Simulation summary

When a Ga atom (neighbours O at 1.81, 1.89, 2.10 and 2.14 Å; H at 1.60 Å; nearest metal Ga at 2.96 Å; 1.6 Å from the defect) at interstitial H (charge -1; as H on metal; nearest metals Ga at 1.6 Å, Zn at 1.8 Å, Ga at 2.9 Å, Ga at 3.2 Å and Zn at 3.2 Å) in amorphous GaZnO_x (Ga/Zn = 2/1) is calculated with HSE06 ΔSCF on r²SCAN geometries (remark: not checked against measurements; a learned potential made the glass; usually not the lowest form at this charge; without the cell's charged background, about 0.2 eV higher per unit of positive charge), the ΔEB(Ga 2p) with respect to the pristine-film Ga average is -0.42 eV.
When a Ga atom (neighbours O at 1.77, 1.84, 1.89 and 1.93 Å; nearest metal Ga at 3.11 Å; 2.41 Å from the defect) at interstitial H (charge +1; as a hydroxyl; nearest metals Ga at 2.4 Å, Ga at 2.5 Å, Ga at 2.7 Å, Ga at 3.0 Å and Ga at 3.5 Å) in amorphous Ga2O3 is calculated with HSE06 ΔSCF on r²SCAN geometries (remark: not checked against measurements; a learned potential made the glass; includes a lasting rearrangement of the glass; without the cell's charged background, about 0.2 eV higher per unit of positive charge), the ΔEB(Ga 2p) with respect to the pristine-film Ga average is -0.32 eV.
We ran r²SCAN ΔSCF on HSE06 geometries on a Ga atom (bonded to 2 O at 1.87 to 2.07 Å and 2 N at 1.96 to 1.97 Å; 2.6 Å from the defect's centre; 0.5 Å into the GaN from the interface at the Ga face (0001) of GaN) at an N vacancy with added 2 F (charge +1; 1.1 Å into the GaN from the interface at the Ga face (0001) of GaN) in a stack of Al2O3 on GaN(0001) (remark: atoms' shifts narrowly missed their lab check; one small model of the interface; the glass has partly ordered; includes a wider rearrangement of the stack) and found that its ΔBE(Ga 2p) vs. the interior average of defect-free GaN is 1.16 eV.
When a Ga atom (bonded to 3 N at 1.96 to 2.00 Å; 1.9 Å from the defect's centre; 0.9 Å into the Al0.25Ga0.75N from the interface at the N face (000-1) of GaN) at an N vacancy (charge 0; spin moment 1 μB; 1.6 Å into the Al0.25Ga0.75N from the interface at the N face (000-1) of GaN) in a stack of Al₀.₂₅Ga₀.₇₅N grown pseudomorphically on GaN(0001) is calculated with HSE06 ΔSCF (remark: atoms' shifts narrowly missed their lab check; one small model of the interface; the alloy is an ordered stand-in; the mean of any spin-split line), the Ga 2p core-level shift (CLS) referenced to the same atom in the defect-free cell is -0.30 eV.